DFT results

Q: What does r2SCAN+rVV10 give for an O atom (in OH; bonded to H, and to 3 Ti of the surface) of reacted acetic acid (split into C2H3O (on Ti) and OH (on Ti)) on bare Ti(0001) surface (surface coverage 0.84 nm⁻²) (remark: other products may be lower)?
A: The oxygen–hydrogen bond length is 0.96 Å, the minimum adsorbate–substrate bond length d(O–Ti) is 2.07 Å, the d_max(O–Ti_surf) is 2.12 Å and the z − z(top heavy atom of the adsorbate-free surface) is 1.3 Å.

Q: What does HSE06 hybrid DFT give for Si on C's site next to vanadium (V, which isn't a vacancy) on Si's site in 4H-SiC (space group P63mc) (4H polytype, charge +2, spin 1/2, on the hexagonal site of C and the hexagonal site of Si, about Cs symmetry)?
A: The integrated spin density summed over all C sites is 0.09 electrons, the integrated spin density summed over all Si sites is 0.02 electrons and the integrated spin density summed over all V sites is 0.89 electrons.

Q: What does HSE06 hybrid DFT give for Sb(Y) in bixbyite yttrium oxide (Y site with O coordination number 6 and average bond distance 2.28 Å, supercell moment 0 μB for charge 0, 1 μB for charge -1, metastable atomic arrangement for charge -1) (remark: one charge is never the lowest (negative U); the carrier changes its orbital on the way; from an extrapolated curve; such barriers missed their lab check, and real ones can be far lower)?
A: The classical thermal barrier for electron capture from the 1D configuration-coordinate model, starting charge state 0 is 0.16 eV and the Eb (Marcus), electron capture, q = 0 is 0.14 eV.

Q: What does r2SCAN+rVV10 give for the etch step (*N)SiF3 + HF(g) + HF(g) → *NH + HF(g) + SiF4(g) (HF breaking the last Si-N back bond, with a second HF as the proton's relay; once the site has reacted with 2 HF) on a-Si3N4 surface at coverages of 4.3 nm⁻² for NH2 and 4.3 nm⁻² for NH (four-coordinate Si site, Si-F = 1.57/1.58/1.59 Å and Si-N = 1.68 Å in the initial state, 1.68 Å bond dissociates, 1.16 nm² periodic cell) (remark: one patch of a glass that a learned potential made; one site of one small amorphous model; the reference surface relaxed to a lower form; the saddle covers only a later part of the step; the surface is metastable, as it has a lower form)?
A: The ΔE_ZPE of the transition state vs. separated reactants is 0.14 eV.

Task: estimate the rev-vdW-DF2 result for the dissociation of adsorbed RhF6 into adsorbed RhF5 and F on NH-precovered Rh(111) (6.0 NH per nm²) (in-plane cell area 1.01 nm²) (remark: this method missed its lab check on clean surfaces' barriers; the layer rearranges into a higher form than its reference, and a lower one may exist).
Answer: Ea from the adsorbed reactant 0.67 eV

Q: What does PBEsol on HSE06 geometries give for Ru(Al) in aluminum nitride (charge +2, spin 1/2, about Cs symmetry, nucleus: N with 1 Ru at 1.86 Å and 3 Al at 1.96 to 2.01 Å, 1.86 Å from the atom with the most spin)?
A: The isotropic hyperfine parameter A_iso of ¹⁴N is 0.12 MHz, the dipolar hyperfine coupling T of ¹⁴N (A∥ = A_iso + 2T) is 5.47 MHz, the ¹⁴N nuclear quadrupole coupling constant is 1.57 MHz and the Voronoi spin population of the atom is 0.099 electrons.

Q: What does r2SCAN molecular dynamics give for the Ga PKA in gallium antimonide (space group F-43m, No. 216) (4 Sb nearest neighbours, 144-atom supercell at 0 K, initial velocity ~3° from [100] and 53° from the vector to one of those neighbours, aimed to miss the Sb atom 4.7 Å ahead by 2.0 Å)?
A: The highest kinetic energy reached by any atom except the primary knock-on atom after a recoil of 6.91 eV is 1.0 eV, the highest kinetic energy reached by any atom except the primary knock-on atom after a recoil of 8.29 eV is 0.9 eV, the highest kinetic energy reached by any atom except the primary knock-on atom after a recoil of 9.95 eV is 1.0 eV, the highest kinetic energy reached by any atom except the primary knock-on atom after a recoil of 11.9 eV is 0.9 eV, the highest kinetic energy reached by any atom except the primary knock-on atom after a recoil of 13.1 eV is 1.6 eV and the highest kinetic energy reached by any atom except the primary knock-on atom after a recoil of 14.3 eV is 2.4 eV.

Q: What does GGA-PBEsol give for polar orthorhombic (Pca21) ZrO2 with Mg on 6.25% of the cation sites and W on 6.25% of the cation sites (stress-free, one quasi-random Zr28Mg2W2O64 cell) (remark: not checked against measurements)?
A: The direction-averaged optical permittivity is 5.56.